DFT results

HSE06 predicts that S substituting for N in Sr3NBi (Pm-3m) (1 in 7) (remark: doubtful: it includes the strain energy of another functional's geometry) has a substitution energy of -2.12 eV.
OFR2 gives Ta$_{Zr}$ in Zr$_{4}$Ru$_{7}$Si$_{6}$ (Im$\bar{3}$m) (1 out of 8) (remark: doubtful: it includes the strain energy of another functional's geometry) a substitution energy of 1.24 eV.
HSE06 gives P$_{N}$ in Sc$_{2}$TiSnN (P4/mmm) (1 out of 6) a substitution energy of 2.00 eV.
r2SCAN gives W$_{V}$ in wolframite-type InVO$_{4}$ (P2/c) (1 out of 4) (remark: doubtful) a substitution energy of 0.29 eV.
PET-OMat-S (machine-learned potential) gives In$_{Fe}$ in full-Heusler Co$_{2}$FeAl (1 out of 8) a substitution energy of 1.27 eV.
r2SCAN+D3(BJ)-ATM gives N$_{O}$ (6-fold site) in Ac$_{2}$O$_{3}$ (P$\bar{3}$m1) (1 out of 27) a substitution energy of 5.27 eV.
r2SCAN gives Ru$_{Sn}$ in kesterite-type Cu$_{2}$ZnSnSe$_{4}$ (1 out of 4) a substitution energy of 1.48 eV.
PBEsol predicts that Fe substituting for Zn (site 4 of 4) in HgZn2Se3 (P3m1) (1 in 12) has a substitution energy of 1.56 eV.